rutile germanium(IV) oxide, Ru incorporated on the Ge sublattice, charge 0, spin 1, about D2h symmetry, nucleus: Ge with 6 O at 1.86 to 1.91 Å, 3.46 Å from the atom with the most spin, mean of 4 alike by HSE06 (remark: the isotropic part lacks core polarization) -> ⁷³Ge isotropic HF parameter a -1.19 MHz, b(⁷³Ge) (hyperfine tensor with A∥ = a + 2b) -0.16 MHz